CuO2 (space group R-3m), sheet, 1 layer
functional: LDA
density of states N(E) averaged over approximately EF ± 0.2 eV: 1.589 states/eV per atom

Pd2PtSn3Y3 (space group P-62m, hexagonal)
functional: PBEsol
density of states N(E) averaged over approximately EF ± 0.2 eV: 0.333 states/eV per atom
VRH shear modulus G: 52.05 GPa
Hill-averaged Young's modulus: 135.1 GPa
single-crystal elastic constant C11: 182.3 GPa
single-crystal elastic constant C12: 69.20 GPa
single-crystal elastic constant C13: 89.09 GPa

AgCu8Pt3, (001)-oriented film, about 13 Å thick ({111} on the underlying cubic axes), with Ni for the outermost Cu
functional: HISS
remark: doubtful: the cells may differ in a second way, such as a distortion that only some of them made, so their differences needn't come from the stated change
density of states N(E) averaged over approximately EF ± 0.2 eV: 0.201 states/eV per atom

As2BaIr (space group Cmcm, orthorhombic), (001)-oriented surface, 4.5 Å film
functional: HSE06
density of states N(E) averaged over approximately EF ± 0.2 eV: 0.393 states/eV per atom

CoRu2 (space group P-3m1, trigonal), (0001)-oriented surface, 6.3 Å film
functional: LDA
density of states N(E) averaged over approximately EF ± 0.2 eV: 1.180 states/eV per atom
spin polarization near EF: -12.10 %
highest spin moment of any atom: 0.636 μB

FeSc4Zn3 (space group P4/mmm, tetragonal), (110)-oriented surface, 9.1 Å film
functional: r2SCAN
density of states N(E) averaged over approximately EF ± 0.2 eV: 0.811 states/eV per atom
spin polarization near EF: -25.09 %
highest spin moment of any atom: 2.826 μB

BaInRh2 (space group R-3m, rhombohedral)
functional: MS-PBEl
density of states N(E) averaged over approximately EF ± 0.2 eV: 0.757 states/eV per atom
average vF: 3.617 10⁵ m/s

RhAgTe4 (space group P2/m), (100) surface, 15.4 Å film
functional: r2SCAN
density of states N(E) averaged over approximately EF ± 0.2 eV: 0.328 states/eV per atom